crystal	symmetry	theory	ΔE_f [eV/atom]
CsIn3	I-4m2	DFT-PBEsol	-0.17